DFT results

Compound & Space group & System & Functional & Result \\
\hline
La2Hf3NTe2 & I4/mmm & - & r²SCAN & bulk modulus 83 GPa \\
ZnBe$_{3}$Te$_{4}$ & #156 & hydrogen interstitial defect & the study of a defect (r²SCAN, against HSE06's band edges) & defect's formation energy in mid-gap, under the growth that favours it 1.31 eV \\